{"formula": "amorphous Ga-Zn-O with Ga:Zn = 5:1", "case": "O atom (bonded to 3 Ga at 1.86 to 1.96 Å) (the 2nd highest in coupling of 3 such), melt-quench model no. 8, without defects", "xc": "r2SCAN with semicore states", "remark": "such values missed their lab check; a learned potential made the glass", "¹⁷O quadrupolar coupling constant C_Q [MHz]": 5.94}
{"formula": "amorphous 3:1:1 indium-gallium-zinc oxide", "case": "O atom (bonded to 1 In, 1 Ga and 1 Zn; 2.68 Å from the defect) at interstitial H (charge -1; as a hydroxyl; nearest metals Ga at 2.6 Å, Ga at 2.7 Å, In at 2.7 Å, In at 2.8 Å and In at 3.2 Å)", "xc": "r²SCAN", "remark": "such values missed their lab check; a learned potential made the glass; metals trap two of the electrons, and in HSE06 such forms are almost never as stable as charge +1", "¹⁷O quadrupolar coupling constant C_Q [MHz]": 4.50, "electric field gradient asymmetry parameter": 0.75}
{"formula": "amorphous 10:1:1 indium-gallium-zinc oxide", "case": "O atom (bonded to 2 In and 1 Ga at 1.86 to 2.12 Å), melt-quench model no. 7, without defects", "xc": "r2SCAN with semicore states", "remark": "such values missed their lab check; a learned potential made the glass", "¹⁷O quadrupolar coupling constant C_Q [MHz]": 6.04}
{"formula": "amorphous Ga-Zn-O with Ga:Zn = 2:1", "case": "O atom (bonded to 3 Ga; 3.48 Å from the defect) at an O vacancy holding one H (charge +1; as H on metal; the missing O was bonded to 2 Ga and 1 Zn; nearest metals Ga at 1.6 Å, Zn at 2.4 Å, Ga at 2.4 Å, Ga at 3.1 Å and Ga at 3.1 Å)", "xc": "r²SCAN", "remark": "such values missed their lab check; a learned potential made the glass", "¹⁷O quadrupolar coupling constant C_Q [MHz]": 5.62, "electric field gradient asymmetry parameter": 0.40}
{"formula": "amorphous In-Zn-O with In:Zn = 5:1", "case": "O atom (bonded to 4 In and 1 Zn at 2.05 to 2.37 Å), melt-quench model no. 4, without defects", "xc": "r2SCAN with semicore states", "remark": "such values missed their lab check; a learned potential made the glass; the sign means little, as η is near 1", "¹⁷O quadrupolar coupling constant C_Q [MHz]": -1.76}
{"formula": "amorphous In-Ga-Zn oxide (In:Ga:Zn = 4:1:1)", "case": "O atom (bonded to 3 In and 2 Zn; 3.43 Å from the defect) at interstitial H (charge +1; as a hydroxyl; nearest metals Zn at 2.5 Å, In at 2.6 Å, In at 2.6 Å, In at 3.3 Å and Zn at 3.4 Å)", "xc": "r²SCAN", "remark": "such values missed their lab check; a learned potential made the glass", "¹⁷O quadrupolar coupling constant C_Q [MHz]": -1.88, "electric field gradient asymmetry parameter": 0.70}
{"formula": "amorphous In-Ga oxide (In:Ga = 1:2)", "case": "O atom (bonded to 1 In and 2 Ga; 2.53 Å from the defect) at an O vacancy holding one H (charge -1; as H on metal; the missing O was bonded to 1 In and 2 Ga; nearest metals Ga at 1.7 Å, Ga at 1.9 Å, In at 2.2 Å, In at 3.2 Å and Ga at 3.5 Å)", "xc": "LAK on r2SCAN geometries", "remark": "such values missed their lab check; a learned potential made the glass; the structure isn't a minimum in HSE06; metals trap two of the electrons, and in HSE06 such forms are almost never as stable as charge +1", "¹⁷O quadrupolar coupling constant C_Q [MHz]": 5.91}
{"formula": "amorphous Ga-Zn-O with Ga:Zn = 1:5", "case": "O atom (bonded to 1 Ga and 2 Zn; 2.56 Å from the defect) at interstitial H (charge +1; as a hydroxyl; nearest metals Zn at 2.6 Å, Zn at 2.6 Å, Zn at 2.7 Å, Zn at 3.1 Å and Ga at 3.4 Å)", "xc": "HSE06 on r2SCAN geometries", "remark": "such values missed their lab check; a learned potential made the glass; includes a lasting rearrangement of the glass", "¹⁷O quadrupolar coupling constant C_Q [MHz]": -3.84}
{"formula": "amorphous In-Ga oxide (In:Ga = 2:1)", "case": "O atom (neighbours Ga at 2.11 Å (which has 6 O), In at 2.12 Å (5 O), In at 2.18 Å (5 O), In at 2.31 Å (4 O); 3.44 Å from the defect) at an O vacancy holding one H (charge -1; as H on metal; the missing O was bonded to 2 In and 1 Ga; nearest metals In at 1.6 Å, Ga at 1.8 Å, In at 2.2 Å, In at 3.5 Å and In at 3.5 Å)", "xc": "HSE06 on r2SCAN geometries", "remark": "such values missed their lab check; a learned potential made the glass; it may ionize in a larger cell; metals trap two of the electrons, and in HSE06 such forms are almost never as stable as charge +1", "¹⁷O quadrupolar coupling constant C_Q [MHz]": -2.58, "electric field gradient asymmetry parameter": 0.86}
{"formula": "amorphous 3:2:1 indium-gallium-zinc oxide", "case": "O atom (bonded to 2 In and 1 Ga; 3.12 Å from the defect) at an O vacancy (charge 0; the missing O was bonded to 3 In and 1 Ga; nearest metals In at 1.9 Å, In at 2.1 Å, In at 2.4 Å, Ga at 2.4 Å and Ga at 3.7 Å)", "xc": "LAK on r2SCAN geometries", "remark": "such values missed their lab check; a learned potential made the glass; it may ionize in a larger cell", "¹⁷O quadrupolar coupling constant C_Q [MHz]": 4.82}
{"formula": "amorphous In-Ga-Zn oxide (In:Ga:Zn = 2:3:1)", "case": "O atom (bonded to 3 Ga and 1 Zn; to 3 Ga without the defect; 2.72 Å from the defect) at an O vacancy (charge +2; the missing O was bonded to 1 In, 1 Ga and 1 Zn; nearest metals Zn at 2.3 Å, In at 2.4 Å, Ga at 2.6 Å, In at 3.0 Å and In at 3.2 Å)", "xc": "r²SCAN", "remark": "such values missed their lab check; a learned potential made the glass; includes a lasting rearrangement of the glass; the sign means little, as η is near 1", "¹⁷O quadrupolar coupling constant C_Q [MHz]": 1.88, "electric field gradient asymmetry parameter": 0.93}
{"formula": "amorphous In-Zn-O with In:Zn = 1:3", "case": "O atom (bonded to 1 In and 3 Zn; 3.27 Å from the defect) at an O vacancy with one H 3.5 Å away (charge -1; as H on metal; the missing O was bonded to 1 In and 3 Zn; the metals nearest to the vacant site are Zn at 1.5 Å, Zn at 2.0 Å, Zn at 2.1 Å, In at 2.1 Å and In at 3.5 Å)", "xc": "LAK on r2SCAN geometries", "remark": "such values missed their lab check; a learned potential made the glass; it may ionize in a larger cell; metals trap two of the electrons, and in HSE06 such forms are almost never as stable as charge +1", "¹⁷O quadrupolar coupling constant C_Q [MHz]": 2.87}
{"formula": "amorphous 2:1:3 indium-gallium-zinc oxide", "case": "O atom (bonded to 2 In and 2 Zn; 2.66 Å from the defect) at an O vacancy (charge +2; the missing O was bonded to 1 In and 3 Zn; nearest metals Zn at 1.9 Å, Zn at 2.1 Å, In at 2.5 Å, Zn at 2.6 Å and Zn at 3.1 Å)", "xc": "LAK on r2SCAN geometries", "remark": "such values missed their lab check; a learned potential made the glass", "¹⁷O quadrupolar coupling constant C_Q [MHz]": -1.86}
{"formula": "amorphous In-Zn-O with In:Zn = 1:2", "case": "O atom (bonded to 1 In and 3 Zn; 3.19 Å from the defect) at an O vacancy holding one H (charge -1; as H on metal; the missing O was bonded to 2 In and 2 Zn; nearest metals Zn at 1.9 Å, In at 2.1 Å, In at 2.3 Å, Zn at 2.7 Å and Zn at 3.2 Å)", "xc": "r²SCAN", "remark": "such values missed their lab check; a learned potential made the glass; it may ionize in a larger cell; metals trap two of the electrons, and in HSE06 such forms are almost never as stable as charge +1", "¹⁷O quadrupolar coupling constant C_Q [MHz]": 1.91, "electric field gradient asymmetry parameter": 0.72}
{"formula": "amorphous In-Ga-O with In:Ga = 1:5", "case": "O atom (bonded to 1 In and 2 Ga; 2.75 Å from the defect) at interstitial H (charge +1; as a hydroxyl; nearest metals Ga at 2.2 Å, Ga at 2.5 Å, In at 2.6 Å, Ga at 2.8 Å and Ga at 3.0 Å)", "xc": "r²SCAN", "remark": "such values missed their lab check; a learned potential made the glass", "¹⁷O quadrupolar coupling constant C_Q [MHz]": -1.58, "electric field gradient asymmetry parameter": 0.53}
{"formula": "amorphous Ga-Zn-O with Ga:Zn = 1:2", "case": "O atom (bonded to 2 Ga and 1 Zn; 1.73 Å from the defect) at interstitial H (charge +1; as a hydroxyl; nearest metals Zn at 2.3 Å, Zn at 2.5 Å, Ga at 2.6 Å, Zn at 2.8 Å and Ga at 2.9 Å)", "xc": "r²SCAN", "remark": "such values missed their lab check; a learned potential made the glass; includes a lasting rearrangement of the glass", "¹⁷O quadrupolar coupling constant C_Q [MHz]": -3.93, "electric field gradient asymmetry parameter": 0.58}
{"formula": "amorphous Ga2O3", "case": "O atom (bonded to 3 Ga; 3.84 Å from the defect) at an O vacancy holding one H (charge +1; as H on metal; the missing O was bonded to 3 Ga; nearest metals Ga at 1.9 Å, Ga at 2.2 Å, Ga at 2.6 Å, Ga at 2.7 Å and Ga at 2.9 Å)", "xc": "LAK on r2SCAN geometries", "remark": "such values missed their lab check; a learned potential made the glass", "¹⁷O quadrupolar coupling constant C_Q [MHz]": 4.83}
{"formula": "amorphous 5:1:3 indium-gallium-zinc oxide", "case": "O atom (bonded to 2 In and 2 Zn; 3.68 Å from the defect) (the lower in coupling of 2 such) at interstitial H (charge -1; as a hydroxyl; nearest metals Zn at 2.5 Å, Zn at 2.8 Å, In at 2.8 Å, In at 2.8 Å and Zn at 2.8 Å)", "xc": "HSE06 on r2SCAN geometries", "remark": "such values missed their lab check; a learned potential made the glass; it may ionize in a larger cell; metals trap two of the electrons, and in HSE06 such forms are almost never as stable as charge +1; includes a lasting rearrangement of the glass; the sign means little, as η is near 1", "¹⁷O quadrupolar coupling constant C_Q [MHz]": -2.85}
{"formula": "amorphous 1:4:1 indium-gallium-zinc oxide", "case": "O atom (bonded to 1 In, 1 Ga and 1 Zn; 3.44 Å from the defect) at an O vacancy (charge +2; the missing O was bonded to 1 In, 1 Ga and 1 Zn; nearest metals Zn at 2.2 Å, In at 2.4 Å, Ga at 2.7 Å, Ga at 3.2 Å and Ga at 3.8 Å)", "xc": "r²SCAN", "remark": "such values missed their lab check; a learned potential made the glass", "¹⁷O quadrupolar coupling constant C_Q [MHz]": 6.03, "electric field gradient asymmetry parameter": 0.13}
{"formula": "amorphous In-Zn-O with In:Zn = 2:1", "case": "O atom (bonded to 3 In; 3.62 Å from the defect) at an O vacancy (charge +2; the missing O was bonded to 3 In; nearest metals In at 1.9 Å, In at 2.2 Å, In at 2.5 Å, In at 3.0 Å and In at 3.2 Å)", "xc": "HSE06 on r2SCAN geometries", "remark": "such values missed their lab check; a learned potential made the glass", "¹⁷O quadrupolar coupling constant C_Q [MHz]": 5.67}
{"formula": "amorphous 1:3:6 indium-gallium-zinc oxide", "case": "O atom (bonded to 3 Zn; 2.74 Å from the defect) at an O vacancy (charge 0; the missing O was bonded to 4 Zn; nearest metals Zn at 1.6 Å, Zn at 1.8 Å, Zn at 1.8 Å, Zn at 2.9 Å and Zn at 3.1 Å)", "xc": "r²SCAN", "remark": "such values missed their lab check; a learned potential made the glass", "¹⁷O quadrupolar coupling constant C_Q [MHz]": 2.98, "electric field gradient asymmetry parameter": 0.79}
{"formula": "amorphous In-Zn-O with In:Zn = 1:1", "case": "O atom (bonded to 3 In and 1 Zn; 2.61 Å from the defect) at an O vacancy (charge +2; the missing O was bonded to 4 In; nearest metals In at 2.6 Å, In at 2.7 Å, In at 2.7 Å, In at 2.8 Å and Zn at 3.4 Å)", "xc": "r²SCAN", "remark": "such values missed their lab check; a learned potential made the glass; includes a lasting rearrangement of the glass", "¹⁷O quadrupolar coupling constant C_Q [MHz]": -2.84, "electric field gradient asymmetry parameter": 0.39}
{"formula": "amorphous In-Ga-O with In:Ga = 1:1", "case": "O atom (bonded to 3 Ga; 3.95 Å from the defect) at interstitial H (charge +1; as a hydroxyl; nearest metals Ga at 2.4 Å, Ga at 2.4 Å, In at 2.8 Å, In at 2.9 Å and Ga at 3.0 Å)", "xc": "r²SCAN", "remark": "such values missed their lab check; a learned potential made the glass; includes a lasting rearrangement of the glass", "¹⁷O quadrupolar coupling constant C_Q [MHz]": 5.04, "electric field gradient asymmetry parameter": 0.33}
{"formula": "amorphous In-Zn-O with In:Zn = 1:5", "case": "O atom (neighbours Zn at 2.07 Å (which has 3 O), Zn at 2.11 Å (5 O), Zn at 2.11 Å (4 O), Zn at 2.14 Å (4 O), In at 2.24 Å (6 O); 2.58 Å from the defect) at an O vacancy (charge 0; the missing O was bonded to 4 Zn; nearest metals Zn at 1.7 Å, Zn at 1.7 Å, Zn at 1.8 Å, Zn at 2.4 Å and Zn at 3.2 Å)", "xc": "HSE06 on r2SCAN geometries", "remark": "such values missed their lab check; a learned potential made the glass", "¹⁷O quadrupolar coupling constant C_Q [MHz]": -1.75, "electric field gradient asymmetry parameter": 0.64}